First-principles data

TiMoS4 (space group P-6m2, #187), neutral Mo_Ti center, 24-atom cell, μ_i = μ_i(pure element) by r2SCAN+rVV10 (remark: doubtful: it includes the strain energy of another functional's geometry) → ΔE_f 1.71 eV
ScBAs2 (space group Cm, #8), neutral V_Sc center (12-fold site), 36-atom cell, μ_i = μ_i(pure element) by MACE-MPA-0 (machine-learned potential) → ΔE_f 2.94 eV
HgZn3S4 (space group P-4m2), neutral Zn vacancy (site 1 of 2), under +1.2% of biaxial strain in the (001) plane (on the ordered crystal's own axes), 32-atom cell, from the pure elements by r2SCAN+D4 → ΔE_f 4.35 eV
wurtzite aluminium arsenide (space group P63mc, #186), neutral V_Al center, 36-atom cell, Al-rich growth conditions by GGA-PBEsol → ΔE_f 3.92 eV
SnSe2, neutral Se vacancy in a sheet, 36-atom cell, Sn-rich by PBE+D3(BJ) (remark: doubtful: it includes the strain energy of another functional's geometry) → ΔE_f 1.05 eV
HfZrTi4N6 (space group C2/m, #12), neutral V_Ti center (site 1 of 2), 24-atom cell, μ_i = μ_i(pure element) by GGA-PBEsol → ΔE_f 3.84 eV
zinc-blende indium mononitride, neutral V_N center, 32-atom cell, In-rich growth conditions by GGA-PBEsol → ΔE_f 1.41 eV
LaSi2NbO8 (space group I-4m2, #119), neutral V_Si center (site 2 of 2), 36-atom cell, μ_i = μ_i(pure element) by GGA-PBE (remark: doubtful: it includes the strain energy of another functional's geometry) → ΔE_f 8.73 eV
copper(II) metavanadate (CuV2O6) (space group P-1, #2), neutral Vac_O center (site 3 of 3), 36-atom cell, μ_i = μ_i(pure element) by GGA-PBEsol → ΔE_f 2.64 eV
W2ReO9 (space group Cmmm, #65), neutral V_O center (site 3 of 4), 24-atom cell, μ_i = μ_i(pure element) by GGA-PBEsol → ΔE_f 4.44 eV
zinc-blende GaSb (space group F-43m), neutral Ga-on-Sb antisite, 32-atom cell, Ga-rich by r2SCAN meta-GGA (remark: doubtful: it includes the strain energy of another functional's geometry) → ΔE_f 1.07 eV
HfZrS3Te, neutral Zr vacancy in a sheet, 36-atom cell, from the pure elements by GGA-PBEsol → ΔE_f 5.90 eV
ordered PdNiGe0.5Si1.5 (space group Pm, #6), neutral V_Si center (site 3 of 3), 32-atom cell, μ_i = μ_i(pure element) by PET-OMAD-S (machine-learned potential) → ΔE_f 1.46 eV
GeSi3 (space group Cm), neutral Si vacancy (site 1 of 9), 36-atom cell, Ge-rich by vdW-DF-cx (remark: doubtful: it includes the strain energy of another functional's geometry) → ΔE_f 3.71 eV
ordered W0.5Mo0.5Se2 (space group Pmma, #51), neutral V_Se center (next to 2 Mo and 1 W), 24-atom cell, μ_i = μ_i(pure element) by MACE-MPA-0 (machine-learned potential) (remark: doubtful: it includes the strain energy of another functional's geometry) → ΔE_f 2.57 eV
NbWMo2Se8 (space group Pmm2), neutral Mo vacancy (site 1 of 2), 24-atom cell, from the pure elements by rev-vdW-DF2 → ΔE_f 5.07 eV